{"formula": "Ti30Si45C25 in the amorphous state", "case": "melt-quenched", "xc": "r2SCAN on PBEsol geometries", "remark": "some light atoms bonded to each other; not fully relaxed; a learned potential made the glass", "approximate fractional Ti character of the projected DOS at εF [%]": 78, "approximate fractional Si character of the projected DOS at εF [%]": 15, "approximate fractional C character of the projected DOS at εF [%]": 7}
{"formula": "amorphous Mo48N12O40", "case": "melt-quenched", "xc": "r2SCAN on PBEsol geometries", "remark": "a learned potential made the glass", "approximate fractional Mo character of the projected DOS at εF [%]": 88, "approximate fractional N character of the projected DOS at εF [%]": 3, "approximate fractional O character of the projected DOS at εF [%]": 9}
{"formula": "Ta72Al18C10 in the amorphous state", "case": "melt-quenched", "xc": "r2SCAN on PBEsol geometries", "remark": "a learned potential made the glass", "approximate fractional Ta character of the projected DOS at εF [%]": 97, "approximate fractional Al character of the projected DOS at εF [%]": 2, "approximate fractional C character of the projected DOS at εF [%]": 1}
{"formula": "TiN", "sg": "Fm-3m, no. 225", "case": "randomly distributed S_N substitutional defects, 2.9 per 100 lattice sites, or 6% of the N sites", "xc": "r2SCAN on PBEsol geometries", "approximate percentage of the projected density of states at EF on Ti atoms [%]": 89, "approximate percentage of the projected density of states at EF on N atoms [%]": 10, "approximate percentage of the projected density of states at EF on S atoms [%]": 1}